Calculated properties

Formula  System  Functional  Remark  Result
α-Al2O3(0001) bearing 15.3 bridging OH per nm² (hydroxylated)  reaction O-H* + O-Ta(NtBu)(NEt2)2* → (O)2Ta(NtBu)(NEt2)* + HNEt2 (later ligand exchange; following O-H* + Ta(NtBu)(NEt2)3 → O-Ta(NtBu)(NEt2)2* + HNEt2; the grafted Ta is bonded to one O and two OH of the surface), 1.37 nm² cell  RPBE//r²SCAN+rVV10  r2SCAN+rVV10 missed its lab check on barriers; the path ends above the lowest product, and the step's own rise may be far lower  largest energy rise from any state to any later state along the reaction coordinate, including product desorption 0.13 eV
bare TiN(100) surface  Si atom (bonded to 2 H, and to N of the surface) of intact adsorbed SiH2, coverage 0.86 per nm²  PBEsol ΔSCF on r²SCAN+rVV10 geometries  its lab check passed, but had no case like this  BE(Si 2p3/2) relative to the Fermi edge with single-line experimental calibration 100.53 eV
amorphous indium gallium oxide with an atomic In:Ga ratio of 2:1  In atom (neighbours O at 2.09, 2.15, 2.16, 2.23 and 2.27 Å; nearest metal Ga at 3.12 Å; 3.55 Å from the defect) at an O vacancy (charge +2; the missing O was bonded to 2 In and 1 Ga; nearest metals Ga at 2.0 Å, In at 2.2 Å, In at 2.6 Å, In at 3.0 Å and Ga at 3.4 Å)  HSE06 ΔSCF on r²SCAN geometries  not checked against measurements; a learned potential made the glass; without the cell's charged background, about 0.2 eV higher per unit of positive charge  In 3d core-level binding energy shift relative to the In average in the defect-free film 0.19 eV
the gas-phase ion-pair formation e⁻ + Cr(CO)5(PF3) → Cr(CO)4(PF3)⁻ + CO⁺ + e⁻  -  ωB97M-V//ωB97X-D3(BJ)  not checked against measurements  0 K thermochemical threshold energy 13.76 eV